First-principles data

trisilylamine adsorbed on Si0.5Ge0.5(100)-(2×1), with one Cl on each dimer atom, coverage 0.82 per nm², intact
functional: RPBE-D3//r2SCAN+rVV10
remark: not checked against measurements; one random arrangement of the alloy; at best metastable, as a reacted form is lower in r2SCAN+rVV10
adsorption energy E_ads (negative = exothermic): -0.29 eV

gas-phase dissociation GeH2Et⁺ → GeHEt⁺ + H
functional: ωB97M-V//ωB97X-D3(BJ)
remark: not checked against measurements
reaction energy for dissociation at 0 K: 3.35 eV

Hf adatom on HfAl(001) (CrB-type, Al/Hf-terminated), ideal cut
functional: PBEsol + transition-state theory with r2SCAN vibrations
remark: the same calculation in r2SCAN missed its lab check on pure metals' adatoms; its lowest form is Hf on Al's site plus Al adatom; a lower path may exist; this ideal face wouldn't be stable in equilibrium
log₁₀(D_⊥ / cm² s⁻¹) of the defect at 300 °C, perpendicular to [100]: -21.6

Si–H bond scission by HCl(aq) in the Si(SiH₃)₃–H cluster model of Si, 3 further explicit waters, etchant at 1 mol/L, its parts already together, direct path with no adduct
functional: r2SCAN-D4/SMD//B3LYP-D4
remark: this method missed its lab check
free energy of activation ΔG_act (25 °C, max. rise from reactants or any prior minimum): 96.0 kJ/mol
decadic logarithm of the Eyring–Polanyi rate per bond in s⁻¹ at 25 °C with the pre-formed etchant complex at 1 mol dm⁻³: -4.0